compound, symmetry, case, method, remark, result, experiment
NiIn2, Fm-3m, -, r²SCAN, -, volume per atom 20 Å³ per atom, -
TmPdAl, Pnma, -, r²SCAN, -, formation energy per atom -0.9 eV atom⁻¹, -
diamond cubic Si, Fd-3m, -, r²SCAN, -, calculated minimum vertical gap between the valence and conduction bands 2.74 eV, smallest direct gap 3.4 eV (300 K)
bazirite (barium zirconium trisilicate), -, -, r²SCAN, -, volume per atom 14 Å³ per atom, -
ordered Hf0.5Zr0.5O2, P-1, -, r²SCAN, -, volume per atom 12 Å³ per atom, -
PbSb2O6-type strontium metaantimonate, -, Ge-for-Sb substitution, "r²SCAN, against HSE06's band edges", -, dopant's acceptor transition level relative to the VBM 1.92 eV; energy separation between the deepest defect level and the nearest band edge 1.92 eV, -
KHTe, R3m, -, HSE, -, calculated minimum vertical gap between the valence and conduction bands 3.47 eV, -
Co2NiCu, R-3m, -, r²SCAN, -, ρ_calc 9.19 g/cm^3; energy relative to the most stable decomposition products 35 meV per atom; cohesive energy (E_coh) 4.48 eV atom⁻¹; DOS at the Fermi level 0.85 per eV per atom, -
Sn-doped Al39Ga9N48 under +1.5% strain, -, -, HSE (32% exact exchange), -, ΔE vs. unstrained binaries 8 meV per cation, -
silicon (111) surface at +0.5% applied strain with CH3 grafted on two-thirds of the sites and SiH3 on the rest, -, -, our DFT code (r²SCAN), -, ionisation potential 4.35 eV, -
monoclinic Cu2SiS3, -, -, r²SCAN, -, ρ_calc 3.99 g/cm^3; energy relative to the most stable decomposition products 6 meV per atom; cohesive energy (E_coh) 4.10 eV atom⁻¹, "density 3.9 g/cm³ (monoclinic, low-temperature modification, experimental density)"
Th4Ni4Sn4H, R3m, nonmagnetic calculation, r²SCAN, -, ρ_calc 9.53 g/cm^3; cohesive energy (E_coh) 5.09 eV atom⁻¹; DOS at the Fermi level 0.449 per eV per atom, -
zirconium pyrovanadate, Pa-3, -, r²SCAN, -, total magnetic moment per atom 0.0 μ_B/atom, -
"GaSb:Zn ([Zn] = 10^19 cm⁻³, growth temperature 450 °C, anion share 1)", -, -, VASP (PBEsol), -, log10 of the hole concentration in cm⁻³ 19.04; μ − μ_sat -0.735 eV, -
TaIr(101) slab, P4/mmm, -, GGA-PBE, -, electron work function 4.4 eV, -
Tl2BiCu3Se4, P-1, -, r²SCAN+rVV10, -, energy relative to the most stable decomposition products 42 meV per atom, -
Pb6BeI14, R3, -, rev-vdW-DF2, -, total magnetic moment per atom 0.0 μ_B/atom, -
PbFCl-type CaHCl, P4/nmm, -, HSE, -, calculated minimum vertical gap between the valence and conduction bands 4.94 eV, -
YTaC2, Fd-3m, -, r²SCAN, -, volume per atom 13 Å³ per atom, -
TiCr3B4, Cm, -, r²SCAN, -, ρ_calc 5.86 g/cm^3; cohesive energy (E_coh) 5.55 eV atom⁻¹; DOS at the Fermi level 0.41 per eV per atom, -
LaPd, Cmcm, -, r²SCAN, -, formation energy per atom -0.8 eV atom⁻¹, -
InGa(BO3)2, P312, -, "r²SCAN+rVV10, averaged at 300 K", -, ⟨m_h*⟩ 1.77 m_0, -
LaCuBiSb, P4/nmm, -, r²SCAN, -, volume per atom 26 Å³ per atom, -
"Ga2O3, doped with 10^15 cm⁻³ Mg, grown at 950 °C with anion share 1 and 10^0 bar of hydrogen, annealed at 950 °C", -, -, our DFT code (r²SCAN), "hydrogen from H2 or its compound with the anion, whichever gives it the lower chemical potential", acceptor transition level relative to the VBM 0.385 eV, -